DFT results

1. Fe2SbAsS2 in P-1: DFT-PBEsol (remark: without LO-TO splitting) maximum zone-center phonon frequency (no LO-TO splitting) 456 1/cm
2. MgPbO2 in P4mm, sheet, 2 layers: DFT (LDA) calculated smallest direct gap 1.491 eV
3. ordered MoS0.75Se0.5Te0.75 in Cm, neutral Mo vacancy defect (Vac_Mo) (next to 1 S, 2 Se and 3 Te), 24-atom cell, μi = μi(pure element): PET-OMAD-S (machine-learned potential) (remark: doubtful: it includes the strain energy of another functional's geometry) E_f 3.61 eV
4. Co3PtGeSi3 in R3: MACE-MPA-0 (machine-learned potential) bulk modulus B 208 GPa
5. SrCaPBr(110) surface in P4/mmm, d_slab = 6.1 Å: DFT-PBE (remark: doubtful: it includes the strain energy of another functional's geometry) surface formation energy 0.26 J/m2
6. MgCdTe2 in P3m1, (11-20) surface, 4.6 Å film: DFT (LDA) ionisation energy 5.99 eV
7. B2CSe in R3m, sheet, 2 layers: LAK mh* (harmonic average over directions) 0.243 m_e
8. Al2InF9 in P-3m1: LAK cell volume per atom 13.6 Å^3/atom
9. LaSi2NbO8(100) surface in I-4m2, d_slab = 6.9 Å: HSEsol ionisation energy 8.37 eV
10. Hf2Zr2CN3 in R3m, (11-20) surface, 4.8 Å film: DFT-r2SCAN (remark: doubtful: it includes the strain energy of another functional's geometry) surface formation energy 3.22 J/m2
11. BAs in I-4m2, neutral B vacancy defect (Vac_B), 32-atom supercell at -0.8% equibiaxial strain parallel to (001), B-rich growth conditions: MACE-MPA-0 (machine-learned potential) E_f 1.42 eV
12. NiFe(11-20) surface in P-6m2, d_slab = 6.2 Å: r2SCAN+rVV10 magnetic moment 1.87 Bohr magnetons per atom